DFT results

Formula, System, Method, Remark, log10 of the Cu(111)/SiO2 uptake rate ratio at 150 °C, log10 of the Cu(111)/SiO2 uptake rate ratio at 250 °C, log10 of the Cu(111)/SiO2 uptake rate ratio at 350 °C
clean copper (111) versus OH-terminated amorphous SiO2 (4.1 OH/nm²), "initial uptake of (cyclopentadienyl)tris(dimethylamido)hafnium after the inhibitor 2,2,6,6-tetramethyl-3,5-heptanedione (enol) (100 Pa; a full layer wherever it stays), precursor at 10 Pa", transition-state theory on optB88-vdW//r2SCAN+rVV10 (no better than guessing on published processes), "r2SCAN+rVV10 missed its lab check on sticking probabilities; first steps on ideal surfaces, not a film's selectivity; one patch of a glass that a learned potential made; the slab has a lower form; this approach missed its lab check on selectivity; uptake on Cu(111) is rough; uptake on SiO2 may be too low", -4.3, 7.6, 10.3